- rhombohedral ordered Cd0.5Zn0.5O (space group No. 166): WC (remark: doubtful) electronic density of states near the Fermi level (within about 0.2 eV) 0.018 states/eV per atom
- orthorhombic MgAuTa2 (space group No. 47), fixed Ta2AuAg cell: PBE electronic density of states near the Fermi level (within about 0.2 eV) 0.825 states/eV per atom, Fermi velocity averaged over the Fermi surface 3.526 10⁵ m/s
- bismuth-I: PBE (remark: doubtful) electronic density of states near the Fermi level (within about 0.4 eV) 0.185 states/eV per atom
- hexagonal Ti2LaCsS6 (space group No. 187): PBEsol theoretical density 4.398 g/cc, average nearest-neighbor distance 2.579 Å, lattice parameter along the a axis 6.568 Å, unit cell dimension c 5.659 Å, mean S-site bond distance (CN = 2) 2.405 Å
- Pt3Zn3Sn2 (space group Pmm2), -1% biaxial strain in the (010) plane: PBEsol average volume per atom 16.7 Å3/atom
- AlSb (space group I-4m2): PET-OMat-S (machine-learned potential) formation energy from the elements 0.09 eV per atom [experiment: AlSb (zincblende, F-43m): formation enthalpy = -50.2 kJ/mol (300 K)]
- Na6AsPO8 (space group P23), at 5 GPa: r2SCAN electron band mass 0.48 m_e
- hexagonal WTaS4 (space group No. 187), ε_biax = -0.5% in the (0001) plane: PBE+D3(BJ) calculated energy gap 0.00 eV
- tetragonal NbBiSr2O6 (space group No. 87): MACE-MPA-0+D3(BJ) (machine-learned potential) average volume per atom 15.1 Å3/atom
- hexagonal ordered Sn0.5Si0.5O2 (space group No. 173): SevenNet-0 (machine-learned potential) average volume per atom 20.1 Å3/atom
- tetragonal ordered Ba0.5Ca0.5HfO3 (space group No. 123): LDA (remark: doubtful) hole conductivity effective mass (directional harmonic mean) 1.218 m_e
- monoclinic HgCd6PbSe8 (space group No. 6), +1.5% (001) biaxial strain, out-of-plane dimension fixed: PBEsol average nearest-neighbor distance 2.679 Å, distance from selenium to the closest atom in its first coordination shell 2.653 Å, longest center-to-vertex distance in the Se coordination polyhedron 2.912 Å
- tetragonal Pb2ZrBa3O9 (space group No. 123): MACE-MPA-0 (machine-learned potential) average volume per atom 16.1 Å3/atom
- monoclinic PtTi2ZrSi4 (space group No. 6), +3% [010] uniaxial strain: PBE lattice parameter along the a axis 5.261 Å, unit cell dimension b 3.852 Å, unit cell dimension c 6.247 Å, theoretical density 6.535 g/cc, average nearest-neighbor distance 2.593 Å, distance from zirconium to the closest atom in its first coordination shell 2.687 Å
- rhombohedral ordered Ta0.6Nb0.4C (space group No. 166), ε_biax = +0.5% in the (0001) plane: r2SCAN electronic density of states near the Fermi level (within about 0.2 eV) 0.339 states/eV per atom, strain energy 1.049 meV atom⁻¹, mean in-plane stress σ∥ (positive = tensile) 3.135 GPa
- hexagonal RhRu9 (space group No. 187), ε_biax = -1.2% in the (0001) plane: r2SCAN lattice parameter along the a axis 2.674 Å, unit cell dimension c 21.54 Å, theoretical density 12.61 g/cc, average nearest-neighbor distance 2.637 Å, distance from ruthenium to the closest atom in its first coordination shell 2.619 Å, longest center-to-vertex distance in the Ru coordination polyhedron 2.686 Å
- rhombohedral ordered Mg0.5Hg0.5S (space group No. 160): PBE average volume per atom 24.9 Å3/atom
- hexagonal ordered Ta0.5Nb0.5C (space group No. 187): PBE electronic density of states near the Fermi level (within about 0.4 eV) 0.726 states/eV per atom
- orthorhombic RuZrBa2O6 (space group No. 65), fixed Ba2TiRuO6 cell: PBE (remark: doubtful) net magnetization 0.10 μB per atom
- orthorhombic CoRhRuTa (space group No. 47): PBE average volume per atom 13.9 Å3/atom
- In3PAs2 (space group P3m1): LDA bulk modulus B 63 GPa
- GeSb2Te4, sheet, +0.75% biaxial strain in its plane: HSE06@PBE calculated energy gap 0.62 eV
- RuCoAl2 (space group P4/mmm): PBEsol bulk modulus B 204 GPa
- rhombohedral ordered Mg0.5Zn0.5SnO3 (space group No. 146), ε_biax = +2.4% in the (0001) plane: HSE06@PBE calculated energy gap 3.43 eV